DFT results

HSE run on C on Sb's site in free-standing monolayer antimonene (buckled honeycomb) (remark: such sites, shapes and spins missed their lab check) finished: net spin moment (charge -1) = 0.0 μB, distance from the C atom to its nearest neighbour, Sb (charge -1) = 2.12 Å, Bader charge of the C atom (charge -1) = -1.41 e
detailed balance with unit sticking on optB88-vdW//rev-vdW-DF2 run on CH₃I on Si-terminated MnP-type RhSi(011), axes b < a < c (remark: the same calculation in rev-vdW-DF2 missed its lab check on binding energies) finished: log10 of the desorption rate constant in s⁻¹ (200 °C) = 8.0, log10 of the desorption rate constant in s⁻¹ (300 °C) = 9.2, log10 of the desorption rate constant in s⁻¹ (400 °C) = 9.9
HSE run on sinoite (disilicon dinitride oxide), oxygen antisite on the nitrogen site neighboring a silicon vacancy, charge -2, spin 1/2, about C1 symmetry, nucleus: Si with 2 O at 1.65 to 1.67 Å and 2 N at 1.66 to 1.75 Å, part of the defect, 1.66 Å from the atom with the most spin (remark: the isotropic part lacks core polarization) finished: isotropic ²⁹Si hyperfine coupling a = 21.9 MHz, axial ²⁹Si hyperfine coupling b (A∥ = a + 2b) = -2.54 MHz
optB88-vdW//rev-vdW-DF2 run on reaction cymene* → cyclo[C(CH(CH3)2)CHCHC(CH2)CHCH]* + H* on Ru(0001), cymene: p-cymene (remark: the same calculation in rev-vdW-DF2 missed its lab check) finished: activation barrier from the adsorbed reactant = 0.30 eV, energy of the transition state relative to the gas-phase reactant = -2.22 eV
ωB97M-V//ωB97X-D3(BJ) run on gas-phase dissociative electron attachment e⁻ + Rh(hfac)(C2H4)2 → Rh(C2H4)2⁻ + hfac, hfac: hexafluoroacetylacetonato (remark: not checked against measurements) finished: thermochemical threshold energy at 0 K = 3.10 eV
r2SCAN+rVV10 run on P21/c ZrO₂ doped with 6.25% Ge on cation sites, the dopants filling adjacent cation planes in turn perpendicular to the b axis of the polar phase, supercell of Zr₃₀Ge₂O₆₄, σij = 0 for all components (remark: not checked against measurements) finished: mean optical permittivity = 4.82
HSE06 on r2SCAN geometries run on an extra Ga atom in hydrogenated amorphous silicon carbonitride (SiCN:H) with 21% H, charge +3, Fermi level at mid-gap, mean over cells' lowest sites (remark: not checked against measurements; the glass is a bond-switching model; the guest binds to a flaw of the glass in some cells; the glass settled further in some cells) finished: solution energy (against a free Ga atom) = -0.38 eV
PBEsol + Boltzmann transport with a constant mean free path run on orthorhombic LiCaSi₂ (space group Pnma), crystal structure from r2SCAN, cell edges b, a, c in order of increasing length (remark: not checked against measurements) finished: transverse orbital magnetoresistance Δρ/ρ (averaged over three axes, with field times mean free path at 100 T nm) = 0.71 %, transverse orbital magnetoresistance Δρ/ρ (averaged over three axes, with field times mean free path at 1000 T nm) = 24 %, longitudinal orbital magnetoresistance Δρ/ρ (averaged over three axes, with field times mean free path at 100 T nm) = 0.23 %, longitudinal orbital magnetoresistance Δρ/ρ (averaged over three axes, with field times mean free path at 1000 T nm) = 5.7 %
HSE06//r2SCAN+rVV10 run on hydroxylated bixbyite Y2O3(111), with 3.1 bridging OH per nm², after replacing 0.5 OH per nm² by Cl, reaction OH(surface) + HCl(g) → Cl(surface) + H2O(g), 1.94 nm² cell (remark: not checked against measurements) finished: mean reaction energy (from zero up to this coverage) = -1.10 eV
ωB97M-V/SMD//B3LYP-D4 run on Ge–Ge bond rupture on HF₂⁻ attack in aqueous medium (germanium represented by the cluster Ge(GeH₃)₂F–GeH₃), adduct-free direct alternative to the lowest reaction path identified, at 1 M etchant with 3 more explicit waters (remark: this method missed its lab check; ωB97M-V's barriers for Ge and SiGe are far above those from measured etch rates) finished: Gibbs energy barrier at 25 °C (largest rise from the reactants or any minimum reached first) = 134.9 kJ/mol
r²SCAN run on cubic nickel monoaluminide (NiAl) (space group Pm3̄m), tungsten diffusion by exchange with a vacancy, replacing nickel, paired with a vacancy on the Ni sublattice, rich limits from elemental solids or vacancy formation energy falling to zero, secondary compounds ignored (remark: this method missed its lab check; an upper bound; diffusion in real samples may be far faster) finished: activation energy of diffusion with equilibrium vacancies (Ni-rich) = 3.73 eV, activation energy of diffusion with equilibrium vacancies (Al-rich) = 2.68 eV
LDA run on tetragonal P42/nmc phase of HfO₂ with P substituting on 12.5% of the cation sublattice, charge-balanced by vacancies on 3.12% of the cation sites, cell and ions relaxed to zero stress, single Hf₂₇P₄O₆₄ SQS cell (remark: not checked against measurements; the tetragonal cell is distorted, and is tetragonal only on average) finished: mean optical permittivity = 4.79
transition-state theory on rev-vdW-DF2//r2SCAN+rVV10 run on W(110) (clean surface), tricarbonyl(trimethylenemethane)ruthenium adsorbed on a full inhibitor layer of pyridine (bound by pyridine → C5H4N* + ½ H2; 4.7 per nm²), 10 Pa gas pressure, 1.48 nm² cell (remark: not checked against measurements; with estimated vibrations) finished: log10 of the equilibrium fractional coverage by the intact molecule, ignoring reactions (250 °C) = -10.6
ωB97M-V//r2SCAN+rVV10 run on monoclinic HfO₂(1̄11), hydroxylated (2.3 nm⁻² terminal OH, 2.3 nm⁻² bridging OH, 2.3 nm⁻² H₂O), etch step *Hf + *OH + HF(g) → *Hf-F + H2O(g) (HF turning OH into H2O), 1.31 nm² slab cell (remark: not checked against measurements) finished: activation barrier (from the adsorbed state) = 0.10 eV, transition-state energy (relative to the separated reactants) = -0.61 eV, reverse barrier (from the adsorbed products) = 0.82 eV
r2SCAN+rVV10 run on OH-terminated amorphous SiO₂ (4.1 OH nm⁻²), reaction O-H* + Hf(NO3)4 → O-Hf(NO3)3* + HNO3, in-plane cell area 1.45 nm² (remark: not checked against measurements; one patch of a glass that a learned potential made; the slab has a lower form) finished: reaction energy (from the separated reactants to the adsorbed products) = -1.02 eV, reaction energy (from the separated reactants to the separated products) = -0.33 eV, reaction energy (from the separated reactants to the separated products, with the surface annealed) = -0.50 eV, desorption energy of the gaseous product = 0.69 eV
r2SCAN+rVV10 run on Hf(NEt2)4 adsorbed on amorphous Al2O3 with 7.2 OH per nm², intact molecule, surface coverage 0.45 nm^-2 (remark: one small patch, and a learned potential made the glass; the surface is metastable, as it has a lower form; at best metastable, as a reacted form is lower in r2SCAN+rVV10) finished: shortest bond from adsorbate Hf to surface O = 2.31 Å, shortest hydrogen bond (O-H···N, from the surface's H to the acceptor) = 1.89 Å, largest change in Hf-N bond length on adsorption = 0.106 Å
r2SCAN + transition-state theory with a kT/h prefactor run on Ga dangling bond back-bonded to three N atoms near the interface of Si₃N₄ on the polar faces of Al₀.₂₅Ga₀.₇₅N, 0.6 Å into the Al0.25Ga0.75N from interface 1, the metal face, (0001), of Al0.25Ga0.75N against Si3N4, total charge 0, reaction: among the atoms of Ga• + HF, a step that breaks Al-H and N-H and forms H-H (remark: one path at one site in one model; a more direct path may be much lower; a carrier stays in the bands, so the reacting atoms have another charge; not checked against measurements) finished: log10 of the zero-point-corrected forward rate per second (at 125 °C) = 2.5, log10 of the zero-point-corrected forward rate per second (at 400 °C) = 7.0
rev-vdW-DF2 run on CO2 adsorbed on Al-terminated Al3Ti(110) finished: shortest bond from adsorbate O to surface Al = 1.85 Å, shortest bond from adsorbate C to surface Ti = 2.30 Å, shortest bond from adsorbate C to surface Al = 2.44 Å, O-C bond length within the adsorbate = 1.32 Å
r2SCAN+rVV10 run on H₂S on wurtzite-type ZnO(101̄0) bearing 3.0 singly coordinated OH, 3.0 bridging OH and 3.0 molecular H₂O per nm², intact molecule, surface coverage 0.75 nm^-2 (remark: at best metastable, as a reacted form is lower in r2SCAN+rVV10) finished: net Bader charge on the adsorbate = 0.01 e, vacuum level shift on adsorption = 0.16 eV
CCSD(T)//ωB97X-D3(BJ) run on gas-phase electron–SnCl₂(OH₂) collision process yielding the SnCl(OH₂)⁺ fragment ion, a neutral Cl atom and 2 free electrons (remark: not checked against measurements) finished: thermochemical threshold energy at 0 K = 10.44 eV
r2SCAN+rVV10 run on initially bare Ag(111), after adsorbing 6.9 I per nm², 0.86 nm² cell (remark: a rebuilt layer, which a real surface needn't reach) finished: mean Bader charge before the modification (lifted surface Ag bonded to 3 I of the added atoms) = -0.02 e, mean Bader charge after the modification (lifted surface Ag bonded to 3 I of the added atoms) = 0.27 e, mean length of the intact back bonds to Ag before the modification (lifted surface Ag bonded to 3 I of the added atoms) = 2.882 Å, mean length of the intact back bonds to Ag after the modification (lifted surface Ag bonded to 3 I of the added atoms) = 2.878 Å
HSE06 on r2SCAN geometries run on amorphous InGaZnO4, O atom (bonded to 2 In and 1 Ga; 3.31 Å from the defect) at an O vacancy (charge +2; the missing O was bonded to 1 In and 2 Ga; nearest metals Ga at 1.9 Å, Ga at 2.2 Å, In at 2.3 Å, Zn at 2.8 Å and Zn at 2.9 Å) (remark: such values missed their lab check; a learned potential made the glass) finished: quadrupole coupling C_Q of ¹⁷O = 5.48 MHz
rev-vdW-DF2//r2SCAN+rVV10 run on Co(0001) (clean surface), (ethylcyclopentadienyl)(pyrrolyl)ruthenium adsorbed, in-plane cell area 0.84 nm² (remark: this method missed its lab check on desorption; crowded by its periodic images; the adsorbed molecule has a nearly broken bond) finished: molecular adsorption energy (negative if bound) = -2.74 eV
ωB97M-V/SMD//B3LYP-D4 with no outer waters run on [Co(H₂O)₆]3+ + C₂H₈N₂ = [Co(C₂H₈N₂)(H₂O)₄]3+ + 2 H₂O (aqueous), ligand, in any protonation state: ethylenediamine (remark: this method missed its lab check; the method's mean absolute error on like measurements is 8.1 log units) finished: log10 of the binding constant at 25 °C = 28.6, standard Gibbs energy of reaction at 25 °C = -163.3 kJ/mol